Computed values

monoclinic K3Ba6BiSb2O3 (C2/m) | optPBE-vdW (remark: doubtful: it includes the strain energy of another functional's geometry) | energy of mixing from KBa2BiO and KBa2SbO in the P4/mmm structure: 0.400 meV/atom